Calculated properties

| Crystal | Case | Method | Result |
|---|---|---|---|
| corundum (Al2O3) | defect pair of Ca incorporated on the Al sublattice and an O vacancy, charge +2, spin 1/2, about C1 symmetry, nucleus: Al with 6 O at 1.83 to 1.97 Å, 1.89 Å from the atom with the most spin | HSE06 | aluminum-27 nuclear quadrupole coupling eQV_zz/h -2.24 MHz; asymmetry parameter of the electric-field-gradient (EFG) tensor 0.34; local spin population from Voronoi analysis -0.008 electrons; s contribution to the site's PAW-sphere spin magnetisation -0.003 electrons; integrated p spin density inside the atomic PAW sphere -0.005 electrons; N_d↑ − N_d↓ in the atom's PAW sphere -0.001 electrons |
| AlN | Pd incorporated on the Al sublattice, charge +2, spin 1/2, about Cs symmetry, nucleus: Al with 4 N at 1.86 to 1.90 Å, 3.21 Å from the atom with the most spin, mean of 2 alike | PBEsol on HSE06 geometries | aluminum-27 nuclear quadrupole coupling eQV_zz/h 5.00 MHz; local spin population from Voronoi analysis 0.011 electrons |